With DFT (PBEsol), we obtain for monoclinic MoO8SrV2 in No. 12 a lattice parameter a of 9.580 Å, a lattice parameter b of 5.524 Å, a c-axis lattice parameter of 6.698 Å, a volumetric mass density of 3.874 g cm⁻³, a mean nearest-neighbor separation of 1.806 Å and a mean Sr–neighbor distance (6 nearest neighbors) of 2.637 Å.
With r²SCAN+rVV10, we obtain for hexagonal ordered W0.75Mo0.25Se0.5Te1.5 in No. 187 a lattice parameter a of 3.474 Å and a c-axis lattice parameter of 27.93 Å.
With r2SCAN meta-GGA, we obtain for tetragonal MoSn2 in No. 140 a lattice parameter a of 6.787 Å and a c-axis lattice parameter of 5.412 Å.
Calculations on ferroelectric LiNbO3 in R3c with HSE06 hybrid DFT yield a lattice parameter a of 5.132 Å and a c-axis lattice parameter of 13.85 Å. Measurements on LiNbO3 (R3c) find a = 5.148 Å (trigonal, single crystal).